Simulation summary

interstitial H in amorphous In-Ga-Zn oxide (In:Ga:Zn = 5:1:3), 168-atom sample no. 2, Fermi level at the conduction band minimum, against ½H2
functional: HSE06 (relaxed in HSE06)
remark: a learned potential made the glass; the activation energy is too high, to judge by measurements
E_f + Em (lowest formation energy, long-range migration barrier), q = +1: -0.06 eV

hydrogen interstitial defect in amorphous In-Ga-Zn oxide of metal composition In:Ga:Zn = 10:1:1, 177-atom model no. 1, EF = E_CBM, chemical potential from ½H2
functional: HISS
remark: a learned potential made the glass; the activation energy is too high, to judge by measurements
E_f + Em (lowest formation energy, long-range migration barrier), q = +1: 0.20 eV

amorphous InGaZnO4 containing an H_i defect, average over samples, Fermi energy at the conduction band bottom, with respect to ½H2
functional: r2SCAN
remark: a learned potential made the glass; the activation energy is too high, to judge by measurements
E_f + Em (lowest formation energy, long-range migration barrier), q = +1: 0.05 eV

hydrogen interstitial defect in amorphous In-W-Zn oxide of metal composition In:W:Zn = 3:1:2, 155-atom model no. 2, EF = E_CBM, chemical potential from ½H2
functional: HSE06
remark: a learned potential made the glass; the activation energy is too high, to judge by measurements on In-Ga-Zn oxides
E_f + Em (lowest formation energy, long-range migration barrier), q = +1: 0.62 eV